DFT results

Q: What does r²SCAN on HSE06 geometries give for a Zn–Na defect pair (Zn<sub>Si</sub>–Na<sub>i</sub>) in silicon (charge 0, spin 1/2, about Cs symmetry, nucleus: Si with 4 Si at 2.33 to 2.35 Å, 3.86 Å from the atom with the most spin) (remark: probably depends on the cell's size; the isotropic part lacks core polarization)?
A: The isotropic ²⁹Si hyperfine coupling a is -8.71 MHz and the axial ²⁹Si hyperfine coupling b (A∥ = a + 2b) is -3.80 MHz.

Q: What does HSE06 give for Nb on Si's site in β-Si3N4 in P63/m (charge -1, spin 1, about Cs symmetry, nucleus: Si with 4 N at 1.67 to 1.73 Å, 3.18 Å from the atom with the most spin) (remark: the isotropic part lacks core polarization)?
A: The isotropic ²⁹Si hyperfine coupling a is -16.9 MHz and the axial ²⁹Si hyperfine coupling b (A∥ = a + 2b) is -1.18 MHz.

Q: What does HSE06 give for a Si–Sn defect pair (Si<sub>Hf</sub>–Sn<sub>Hf</sub>) in monoclinic hafnia (charge -1, spin 1/2, about C1 symmetry, nucleus: Si with 4 O at 1.65 to 1.72 Å, part of the defect, 3.92 Å from the atom with the most spin) (remark: this charge is never the stable one; the isotropic part lacks core polarization)?
A: The isotropic ²⁹Si hyperfine coupling a is -21.6 MHz and the axial ²⁹Si hyperfine coupling b (A∥ = a + 2b) is -0.97 MHz.

Task: estimate the r²SCAN on HSE06 geometries result for a F–Ti defect pair (F<sub>O</sub>–Ti<sub>Hf</sub>) in hafnon (hafnium silicate) (charge -1, spin 1, about Cs symmetry, nucleus: Si with 4 O at 1.60 to 1.63 Å, 3.51 Å from the atom with the most spin) (remark: the isotropic part lacks core polarization).
Answer: isotropic ²⁹Si hyperfine coupling a -3.97 MHz and axial ²⁹Si hyperfine coupling b (A∥ = a + 2b) -0.33 MHz